Calculated properties

| formula | system | theory | remark | transition-state energy referenced to the reactants at infinite separation [eV] | Ea from the adsorbed state [eV] |
|---|---|---|---|---|---|
| a-SiO2 with an OH site density of 4.1 sites/nm² | reaction O-[C3H9Si]* + Ta(NMe2)5 → O-Ta(NMe2)4* + [C3H9Si]NMe2 (Ta(NMe2)5 = pentakis(dimethylamido)tantalum) at a full inhibitor layer of (dimethylamino)trimethylsilane (bound by SiMe3(NMe2) + H* → SiC3H9* + C2H7N; 2.8 per nm²), surface cell area 1.45 nm² | optB88-vdW//r2SCAN+rVV10 | not checked against measurements; from a constrained structure, not a true saddle; one patch of a glass that a learned potential made; the slab has a lower form | 2.60 | 3.54 |